Computed values

HSE run on monoclinic Cr₂Zr₂SiO₁₂ [C2/c, No. 15] finished: calculated band gap = 3.12 eV
r²SCAN+rVV10 run on orthorhombic Rb₃Mg₃CH₃Br₈ [Pnma, No. 62] finished: calculated band gap = 4.13 eV
r²SCAN run on rhombohedral Li₃Ta₈Ir₈Ga₃Sn₅ [R3m, No. 160] finished: calculated band gap = 1.02 eV
r²SCAN+rVV10 run on In2AlAs3 [Cmc21] finished: calculated band gap = 0.96 eV
r²SCAN+D4 run on monoclinic BiAsSe₃ [C2/m, No. 12] finished: calculated band gap = 0.77 eV
HSE run on orthorhombic nitrosyl fluoride (NOF) [P2₁2₁2₁, No. 19] finished: calculated band gap = 4.91 eV
G0W0 with spin-orbit coupling run on orthorhombic lithium tetrabromopalladate(II) (Li₂PdBr₄) [Cmce, No. 64] finished: calculated band gap = 1.93 eV
HSE run on Zn3ScN3 [P63/mmc] finished: calculated band gap = 1.90 eV
HSE run on Zn5Sn2Si3N10 [I-4] finished: calculated band gap = 3.09 eV
r²SCAN+rVV10 run on hexagonal Ca₉CdSiAs₁₀ [P6̄, No. 174] finished: calculated band gap = 0.00 eV
r²SCAN+rVV10 run on monoclinic CuPSe₂ [C2/c, No. 15] finished: calculated band gap = 0.70 eV
r²SCAN+rVV10 run on hexagonal K₅PS [P6₃/mmc, No. 194] finished: calculated band gap = 0.58 eV
HSEsol run on stannite-type Cu₂ZnSiTe₄ finished: calculated band gap = 1.08 eV; vs measured: band gap = 1.47 eV (stannite, 300 K, direct)
HSE run on trigonal Tl₂YSb₄O₁₂Cl [P3̄1c, No. 163] finished: calculated band gap = 2.24 eV
r²SCAN run on triclinic LiSr₄Pt₆AlF₃₆ [P1, No. 1] finished: calculated band gap = 2.46 eV
r²SCAN+U run on orthorhombic AgCrO₄ [Cmcm, No. 63] finished: calculated band gap = 0.54 eV